Computed values

| compound | symmetry | case | functional | remark | result |
|---|---|---|---|---|---|
| hafnium zirconium oxide (HfZrO4) | Pc | substitutional Ag impurity at the Hf site (AgHf), μ_tot(q = 0) = 1 μB, μ_tot(q = -1) = 0 μB | HSE06 | such energies were too low in their lab check | vertical PL energy, conduction band electron captured by the defect at q = 0 3.10 eV; vertical photoionization energy for electron emission from charge state -1 5.40 eV |
| monoclinic HfO2 | P2_1/c | interstitial W atom (W_i), μ_tot(q = +5) = 1 μB, μ_tot(q = +4) = 0 μB | DD-r2SCAN | the spin is unsure; an unsure charge correction; the host also self-traps holes; such values missed their lab check | vertical luminescence energy for valence-band hole capture, initial defect charge +4 1.46 eV; vertical absorption energy for exciting a valence band electron to the defect at charge +5 3.20 eV |
| zinc-blende CSi | - | substitutional Co impurity at the Si site (CoSi), μ_tot(q = +1) = 0 μB, μ_tot(q = 0) = 1 μB | HSE06 | a lower electronic state was found; such energies were too low in their lab check | vertical PL energy, conduction band electron captured by the defect at q = +1 0.85 eV; vertical photoionization energy for electron emission from charge state 0 1.68 eV; vertical luminescence energy for valence-band hole capture, initial defect charge 0 0.55 eV; vertical absorption energy for exciting a valence band electron to the defect at charge +1 1.38 eV |